{"compound": "low-density a-InGaZnO4 (ρ = 5.53 g/cm³)", "system": "In atom (bonded to 5 O; 3.47 Å from the defect) at interstitial H (charge -1; as H on metal; nearest metals Ga at 1.6 Å, Zn at 2.0 Å, Ga at 2.6 Å, Zn at 3.1 Å and In at 3.2 Å)", "method": "LAK on r2SCAN geometries", "remark": "such values missed their lab check, which had only other elements; a learned potential made the glass; usually not the lowest form at this charge", "¹¹⁵In C_Q [MHz]": -208}
{"compound": "amorphous SiO2 with 4.1 OH groups/nm²", "system": "Ga atom (in C2H5Ga; bonded to C, and to 2 O of the surface) of the adsorbed product of the step O-H* + O-GaEt2* → (O)2GaEt* + C2H6 (earlier: GaEt3 binds at O-H and loses Et as C2H6), adsorption density 0.69 nm⁻²", "method": "HSE06 ΔSCF on r2SCAN+rVV10 geometries", "remark": "not checked against measurements; one small patch, and a learned potential made the glass; the surface is metastable, as it has a lower form; the product may have lower forms", "core-level Ga 2p3/2 binding-energy shift (relative to Ga bonded to 3 C in gaseous GaEt3) [eV]": 1.64}
{"compound": "reaction Ru(acac)(CO)2* → Ru(acac)(CO)* + CO* on Ru(10-11)", "system": "acac: acetylacetonate", "method": "r2SCAN+rVV10//rev-vdW-DF2", "remark": "this method puts whole depositions too far uphill", "ΔE of reaction with adsorbates at infinite separation [eV]": -0.54}
{"compound": "isolated slab with 6 metal-atom layers built from bulk P21/c HfO2 in the (001) orientation", "system": "2 NH3 adsorbed on each surface per 26 Å² cell", "method": "one-shot HSE06 on r2SCAN+rVV10 orbitals and geometries", "remark": "not checked against measurements; sensitive to the arrangement of H", "Δ(E_vac − E_VBM) relative to the bare film (bulk VBM, mean of the two faces) [eV]": -3.23}